First-principles data

We ran HSE on the (100) surface plane of stannite CdCu<sub>2</sub>SiTe<sub>4</sub> (15.2 Å thick film) and found that its electron affinity is 4.7 eV.

When a 2D form of ordered GeS<sub>0.5</sub>Te<sub>0.5</sub> in Pmc2<sub>1</sub>, no. 26 (number of layers: 4) is calculated with rVV10 (remark: doubtful), the electron affinity is 3.7 eV.